First-principles data

HSE06 ΔSCF on r2SCAN geometries predicts that an O atom (of a hydroxyl; neighbours In at 2.15 Å (which has 6 O), In at 2.25 Å (6 O), In at 2.51 Å (6 O); H at 0.991 Å; 0.99 Å from the defect) at interstitial H (charge +1; as a hydroxyl; nearest metals In at 2.5 Å, In at 2.7 Å, Ga at 2.7 Å, Ga at 2.9 Å and In at 3.1 Å) in amorphous-phase InGaZnO4 (remark: a learned potential made the glass; without the cell's charged background, about 0.2 eV higher per unit of positive charge) has an O 1s XPS binding energy shift vs. the mean over O atoms in the defect-free film of 1.46 eV.